Formula; Symmetry; System; Functional; Remark; Result
Pt5Pd7; Cm; Cu substituting for Pd (site 4 of 7), 1 in 21; DFT-PBEsol; -; mean density of states in a window of roughly ±0.4 eV centred on EF 1.546 states/eV per atom
ZnPt₂Si₂; C2/m; Ge substituting for Si, 25% Ge-doped; HISS; -; mean density of states in a window of roughly ±0.4 eV centred on EF 0.202 states/eV per atom
MoNb₂TaGe₈; Pm; neutral native Ta interstitial, 24-atom host supercell; r2SCAN+SOC; -; mean density of states in a window of roughly ±0.4 eV centred on EF 0.224 states/eV per atom
PdPt₅; P4/mmm; neutral Pt vacancy (site 3 of 3), 24-atom host supercell; DFT-PBEsol; -; mean density of states in a window of roughly ±0.4 eV centred on EF 1.501 states/eV per atom
CuAgYCa; F-43m; Zn substituting for Ag, 1 of 8 replaced; DFT-PBEsol; -; mean density of states in a window of roughly ±0.4 eV centred on EF 0.691 states/eV per atom
Zn₂PdTi; F-43m; neutral Zn vacancy (next to 4 Pd and 4 Zn), 32-atom host supercell; WC; -; mean density of states in a window of roughly ±0.4 eV centred on EF 0.553 states/eV per atom
Pt₃RhCoLa; Imma; -; r2SCAN+rVV10; not the ground state; "mean density of states in a window of roughly ±0.4 eV centred on EF 0.763 states/eV per atom; spin polarization near the Fermi level -19.14 %; largest local magnetic moment (spin contribution) 2.190 μ_B"
BiRu₂O₆; P-31m; neutral Ru vacancy, 27-atom host supercell; DFT-HSE06; -; mean density of states in a window of roughly ±0.4 eV centred on EF 0.342 states/eV per atom